Calculated properties

Task: estimate the DFT (r2SCAN) result for TaW3 in Fm-3m.
Answer: spin polarization of the current (negative for minority spin) 0.00 %, smallest principal plasma frequency 6.94 eV, intraband plasma frequency maximised over crystal directions 6.94 eV, ρλ product 9.8 10⁻¹⁶ Ω m², resistivity × electron MFP, best axis 9.8 10⁻¹⁶ Ω m² and product of bulk resistivity and mean free path along the least favourable axis 9.8 10⁻¹⁶ Ω m²

Task: estimate the DFT (r2SCAN) result for PbZn2N in P6_3/mmc.
Answer: spin polarization of the current (negative for minority spin) 0.00 %, smallest principal plasma frequency 2.96 eV, intraband plasma frequency maximised over crystal directions 6.64 eV, ρλ product 14.2 10⁻¹⁶ Ω m², resistivity × electron MFP, best axis 11.1 10⁻¹⁶ Ω m² and product of bulk resistivity and mean free path along the least favourable axis 31.1 10⁻¹⁶ Ω m²

Task: estimate the r2SCAN+rVV10 result for BiWSe2 in P-6m2.
Answer: spin polarization of the current (negative for minority spin) 0.00 %, √⟨v_F²⟩ 11.34 10⁵ m/s, smallest principal plasma frequency 1.15 eV, ρλ product 20.4 10⁻¹⁶ Ω m², resistivity × electron MFP, best axis 14.0 10⁻¹⁶ Ω m² and product of bulk resistivity and mean free path along the least favourable axis 231.7 10⁻¹⁶ Ω m²

Q: What does DFT (r2SCAN) give for In2Bi5O12 in C2/m?
A: The spin polarization of the current (negative for minority spin) is 0.00 %, the smallest principal plasma frequency is 0.38 eV, the intraband plasma frequency maximised over crystal directions is 2.14 eV, the ρλ product is 50.0 10⁻¹⁶ Ω m², the resistivity × electron MFP, best axis is 21.2 10⁻¹⁶ Ω m² and the product of bulk resistivity and mean free path along the least favourable axis is 453.6 10⁻¹⁶ Ω m².

Task: estimate the DFT (r2SCAN) result for Sn3Sb4 in R-3m.
Answer: spin polarization of the current (negative for minority spin) 0.00 %, smallest principal plasma frequency 4.39 eV, intraband plasma frequency maximised over crystal directions 4.65 eV, ρλ product 22.2 10⁻¹⁶ Ω m², resistivity × electron MFP, best axis 20.7 10⁻¹⁶ Ω m² and product of bulk resistivity and mean free path along the least favourable axis 23.0 10⁻¹⁶ Ω m²

Task: estimate the r2SCAN+rVV10 result for Hf3ScS6 in C2/m.
Answer: spin polarization of the current (negative for minority spin) 0.00 %, √⟨v_F²⟩ 5.73 10⁵ m/s, smallest principal plasma frequency 3.20 eV, ρλ product 16.4 10⁻¹⁶ Ω m², resistivity × electron MFP, best axis 13.4 10⁻¹⁶ Ω m² and product of bulk resistivity and mean free path along the least favourable axis 27.5 10⁻¹⁶ Ω m²

Q: What does DFT (r2SCAN) give for Re2W4C5 in R3m?
A: The spin polarization of the current (negative for minority spin) is 0.00 %, the smallest principal plasma frequency is 3.18 eV, the intraband plasma frequency maximised over crystal directions is 3.59 eV, the ρλ product is 18.3 10⁻¹⁶ Ω m², the resistivity × electron MFP, best axis is 17.1 10⁻¹⁶ Ω m² and the product of bulk resistivity and mean free path along the least favourable axis is 21.4 10⁻¹⁶ Ω m².

Q: What does r2SCAN+rVV10 give for IrBiSe2 in R-3m?
A: The spin polarization of the current (negative for minority spin) is 0.00 %, the √⟨v_F²⟩ is 8.49 10⁵ m/s, the smallest principal plasma frequency is 1.03 eV, the ρλ product is 26.9 10⁻¹⁶ Ω m², the resistivity × electron MFP, best axis is 18.6 10⁻¹⁶ Ω m² and the product of bulk resistivity and mean free path along the least favourable axis is 246.3 10⁻¹⁶ Ω m².

Q: What does DFT (r2SCAN) give for LiThSb2 in I4/mmm?
A: The spin polarization of the current (negative for minority spin) is 0.00 %, the smallest principal plasma frequency is 1.17 eV, the maximum plasma frequency (r2SCAN) is 3.93 eV, the ρλ product is 28.0 10⁻¹⁶ Ω m², the resistivity × electron MFP, best axis is 20.0 10⁻¹⁶ Ω m² and the product of bulk resistivity and mean free path along the least favourable axis is 140.0 10⁻¹⁶ Ω m².

Q: What does DFT (r2SCAN) give for CuGe2 in Fm-3m?
A: The spin polarization of the current (negative for minority spin) is 0.00 %, the smallest principal plasma frequency is 9.19 eV, the intraband plasma frequency maximised over crystal directions is 9.19 eV, the ρλ product is 7.3 10⁻¹⁶ Ω m², the resistivity × electron MFP, best axis is 7.3 10⁻¹⁶ Ω m² and the product of bulk resistivity and mean free path along the least favourable axis is 7.3 10⁻¹⁶ Ω m².

Task: estimate the r2SCAN+rVV10 result for TiNbS4 in P2/m.
Answer: spin polarization of the current (negative for minority spin) 0.00 %, √⟨v_F²⟩ 4.74 10⁵ m/s, smallest principal plasma frequency 1.27 eV, ρλ product 20.5 10⁻¹⁶ Ω m², resistivity × electron MFP, best axis 12.9 10⁻¹⁶ Ω m² and product of bulk resistivity and mean free path along the least favourable axis 138.2 10⁻¹⁶ Ω m²

Task: estimate the r2SCAN+rVV10 result for BiSn2In in Pmmn.
Answer: spin polarization of the current (negative for minority spin) 0.00 %, √⟨v_F²⟩ 11.35 10⁵ m/s, smallest principal plasma frequency 6.89 eV, ρλ product 11.0 10⁻¹⁶ Ω m², resistivity × electron MFP, best axis 9.8 10⁻¹⁶ Ω m² and product of bulk resistivity and mean free path along the least favourable axis 12.9 10⁻¹⁶ Ω m²

Q: What does r2SCAN+rVV10 give for YRu3B2 in P6/mmm?
A: The spin polarization of the current (negative for minority spin) is 0.00 %, the √⟨v_F²⟩ is 4.16 10⁵ m/s, the smallest principal plasma frequency is 3.93 eV, the ρλ product is 11.3 10⁻¹⁶ Ω m², the resistivity × electron MFP, best axis is 8.8 10⁻¹⁶ Ω m² and the product of bulk resistivity and mean free path along the least favourable axis is 13.1 10⁻¹⁶ Ω m².

Q: What does DFT (r2SCAN) give for Au3PdH in P4/nmm?
A: The spin polarization of the current (negative for minority spin) is 0.00 %, the smallest principal plasma frequency is 6.79 eV, the intraband plasma frequency maximised over crystal directions is 7.14 eV, the ρλ product is 11.2 10⁻¹⁶ Ω m², the resistivity × electron MFP, best axis is 10.8 10⁻¹⁶ Ω m² and the product of bulk resistivity and mean free path along the least favourable axis is 12.1 10⁻¹⁶ Ω m².

Q: What does DFT (r2SCAN) give for Al9Co3Y2 in C2/c?
A: The spin polarization of the current (negative for minority spin) is 0.00 %, the smallest principal plasma frequency is 2.00 eV, the intraband plasma frequency maximised over crystal directions is 3.31 eV, the ρλ product is 21.8 10⁻¹⁶ Ω m², the resistivity × electron MFP, best axis is 17.1 10⁻¹⁶ Ω m² and the product of bulk resistivity and mean free path along the least favourable axis is 37.9 10⁻¹⁶ Ω m².

Q: What does r2SCAN+rVV10 give for Sc3Se2S2 in C2/m?
A: The spin polarization of the current (negative for minority spin) is 0.00 %, the √⟨v_F²⟩ is 4.90 10⁵ m/s, the smallest principal plasma frequency is 2.87 eV, the ρλ product is 25.1 10⁻¹⁶ Ω m², the resistivity × electron MFP, best axis is 21.0 10⁻¹⁶ Ω m² and the product of bulk resistivity and mean free path along the least favourable axis is 30.1 10⁻¹⁶ Ω m².

Task: estimate the r2SCAN+rVV10 result for GeBrCl2 in C2/c.
Answer: spin polarization of the current (negative for minority spin) 0.00 %, √⟨v_F²⟩ 2.88 10⁵ m/s, smallest principal plasma frequency 1.70 eV, ρλ product 34.2 10⁻¹⁶ Ω m², resistivity × electron MFP, best axis 24.6 10⁻¹⁶ Ω m² and product of bulk resistivity and mean free path along the least favourable axis 57.3 10⁻¹⁶ Ω m²

Q: What does r2SCAN+rVV10 give for 2H-TaTe2?
A: The spin polarization of the current (negative for minority spin) is 0.00 %, the √⟨v_F²⟩ is 1.29 10⁵ m/s, the smallest principal plasma frequency is 0.32 eV, the ρλ product is 686.0 10⁻¹⁶ Ω m², the resistivity × electron MFP, best axis is 624.3 10⁻¹⁶ Ω m² and the product of bulk resistivity and mean free path along the least favourable axis is 855.0 10⁻¹⁶ Ω m².

Q: What does DFT (r2SCAN) give for TlMgGa4O8 in F-43m?
A: The spin polarization of the current (negative for minority spin) is 0.00 %, the smallest principal plasma frequency is 2.20 eV, the intraband plasma frequency maximised over crystal directions is 2.20 eV, the ρλ product is 41.1 10⁻¹⁶ Ω m², the resistivity × electron MFP, best axis is 41.1 10⁻¹⁶ Ω m² and the product of bulk resistivity and mean free path along the least favourable axis is 41.1 10⁻¹⁶ Ω m².

Q: What does DFT (r2SCAN) give for Ti3LiO4 in C2/m?
A: The spin polarization of the current (negative for minority spin) is 0.00 %, the smallest principal plasma frequency is 0.93 eV, the intraband plasma frequency maximised over crystal directions is 2.36 eV, the ρλ product is 31.3 10⁻¹⁶ Ω m², the resistivity × electron MFP, best axis is 21.2 10⁻¹⁶ Ω m² and the product of bulk resistivity and mean free path along the least favourable axis is 115.8 10⁻¹⁶ Ω m².

Q: What does DFT (r2SCAN) give for CsHo2Te3 in P63/mmc?
A: The spin polarization of the current (negative for minority spin) is 0.00 %, the smallest principal plasma frequency is 0.74 eV, the intraband plasma frequency maximised over crystal directions is 3.33 eV, the ρλ product is 39.8 10⁻¹⁶ Ω m², the resistivity × electron MFP, best axis is 27.2 10⁻¹⁶ Ω m² and the product of bulk resistivity and mean free path along the least favourable axis is 538.4 10⁻¹⁶ Ω m².

Q: What does r2SCAN+rVV10 give for Ca6PdSi2 in P-62m?
A: The spin polarization of the current (negative for minority spin) is 20 %, the √⟨v_F²⟩ is 1.67 10⁵ m/s, the smallest principal plasma frequency is 1.18 eV, the ρλ product is 41.8 10⁻¹⁶ Ω m², the resistivity × electron MFP, best axis is 32.7 10⁻¹⁶ Ω m² and the product of bulk resistivity and mean free path along the least favourable axis is 48.6 10⁻¹⁶ Ω m².

Task: estimate the r2SCAN+rVV10 result for SnAg3 in I4/mmm.
Answer: spin polarization of the current (negative for minority spin) 0.00 %, √⟨v_F²⟩ 10.74 10⁵ m/s, smallest principal plasma frequency 6.54 eV, ρλ product 11.3 10⁻¹⁶ Ω m², resistivity × electron MFP, best axis 10.8 10⁻¹⁶ Ω m² and product of bulk resistivity and mean free path along the least favourable axis 12.7 10⁻¹⁶ Ω m²

Task: estimate the r2SCAN+rVV10 result for Au2Ta in I4/mmm.
Answer: spin polarization of the current (negative for minority spin) 0.00 %, √⟨v_F²⟩ 4.87 10⁵ m/s, smallest principal plasma frequency 4.29 eV, ρλ product 13.2 10⁻¹⁶ Ω m², resistivity × electron MFP, best axis 12.5 10⁻¹⁶ Ω m² and product of bulk resistivity and mean free path along the least favourable axis 13.7 10⁻¹⁶ Ω m²

Task: estimate the DFT (r2SCAN) result for GaPtO2 in P6_3/mmc.
Answer: spin polarization of the current (negative for minority spin) 0.00 %, smallest principal plasma frequency 0.47 eV, intraband plasma frequency maximised over crystal directions 5.56 eV, ρλ product 22.9 10⁻¹⁶ Ω m², resistivity × electron MFP, best axis 15.3 10⁻¹⁶ Ω m² and √⟨v_F²⟩ 9.04 10⁵ m/s

Task: estimate the DFT (r2SCAN) result for ordered Ga0.2Al0.8 in R-3m.
Answer: spin polarization of the current (negative for minority spin) 0.00 %, smallest principal plasma frequency 11.21 eV, intraband plasma frequency maximised over crystal directions 11.37 eV, ρλ product 5.9 10⁻¹⁶ Ω m², resistivity × electron MFP, best axis 5.9 10⁻¹⁶ Ω m² and product of bulk resistivity and mean free path along the least favourable axis 6.0 10⁻¹⁶ Ω m²

Q: What does r2SCAN+rVV10 give for Al2NiDy in Cmcm?
A: The spin polarization of the current (negative for minority spin) is 0.00 %, the √⟨v_F²⟩ is 5.13 10⁵ m/s, the smallest principal plasma frequency is 3.12 eV, the ρλ product is 17.2 10⁻¹⁶ Ω m², the resistivity × electron MFP, best axis is 11.9 10⁻¹⁶ Ω m² and the product of bulk resistivity and mean free path along the least favourable axis is 25.5 10⁻¹⁶ Ω m².

Task: estimate the DFT (r2SCAN) result for Y2CaS3 in P6_3/mmc.
Answer: spin polarization of the current (negative for minority spin) 0.00 %, smallest principal plasma frequency 3.56 eV, intraband plasma frequency maximised over crystal directions 3.77 eV, ρλ product 24.8 10⁻¹⁶ Ω m², resistivity × electron MFP, best axis 22.2 10⁻¹⁶ Ω m² and product of bulk resistivity and mean free path along the least favourable axis 26.3 10⁻¹⁶ Ω m²

Task: estimate the DFT (r2SCAN) result for BC in Fm-3m.
Answer: spin polarization of the current (negative for minority spin) 0.00 %, smallest principal plasma frequency 13.56 eV, intraband plasma frequency maximised over crystal directions 13.56 eV, ρλ product 3.8 10⁻¹⁶ Ω m², resistivity × electron MFP, best axis 3.8 10⁻¹⁶ Ω m² and product of bulk resistivity and mean free path along the least favourable axis 3.8 10⁻¹⁶ Ω m²

Task: estimate the DFT (r2SCAN) result for Ga8Cu2Sr in I4/mmm.
Answer: spin polarization of the current (negative for minority spin) 0.00 %, smallest principal plasma frequency 4.18 eV, intraband plasma frequency maximised over crystal directions 6.32 eV, ρλ product 14.0 10⁻¹⁶ Ω m², resistivity × electron MFP, best axis 11.9 10⁻¹⁶ Ω m² and product of bulk resistivity and mean free path along the least favourable axis 21.8 10⁻¹⁶ Ω m²

Q: What does DFT (r2SCAN) give for As5Te4 in P-3m1?
A: The spin polarization of the current (negative for minority spin) is 0.00 %, the smallest principal plasma frequency is 5.24 eV, the intraband plasma frequency maximised over crystal directions is 6.60 eV, the ρλ product is 13.4 10⁻¹⁶ Ω m², the resistivity × electron MFP, best axis is 12.1 10⁻¹⁶ Ω m² and the product of bulk resistivity and mean free path along the least favourable axis is 17.0 10⁻¹⁶ Ω m².

Task: estimate the DFT (r2SCAN) result for NbZrSr2O6 in C2/m.
Answer: spin polarization of the current (negative for minority spin) 0.00 %, smallest principal plasma frequency 3.14 eV, intraband plasma frequency maximised over crystal directions 3.36 eV, ρλ product 21.5 10⁻¹⁶ Ω m², resistivity × electron MFP, best axis 20.6 10⁻¹⁶ Ω m² and product of bulk resistivity and mean free path along the least favourable axis 22.6 10⁻¹⁶ Ω m²